| Crystal | Space group | Case | Functional | Remark | Result |
|---|---|---|---|---|---|
| ordered Hf0.5Ti0.5B | Pmn2_1 | (100) surface plane, 6.2 Å thick film | PBE | doubtful: it includes the strain energy of another functional's geometry | surface energy 2.91 J/m² |
| Co2Cu | P-3m1 | (10-10) surface plane, 4.3 Å thick film | PBEsol | - | density of states within about 0.2 eV of the Fermi energy 1.030 states/eV per atom; spin polarization ratio near the Fermi energy -66.20 %; maximum local spin moment 1.789 μB |
| RuO2 | P42/mnm | (001) surface, 9.4 Å film | PBE | - | surface energy 1.61 J/m² |
| BaSi2 | P6/mmm | neutral vacancy on the silicon sublattice (VSi), simulation box of 36 atoms | PBEsol | - | density of states within about 0.4 eV of the Fermi energy 0.494 states/eV per atom |